{"formula": "gaseous ICN⁺", "case": "doublet, cation of: cyanogen iodide", "xc": "ωB97X-D3(BJ)", "carbon–iodine distance [angstrom]": 1.936, "carbon–nitrogen distance [angstrom]": 1.166, "∠I–C–N [degrees]": 180}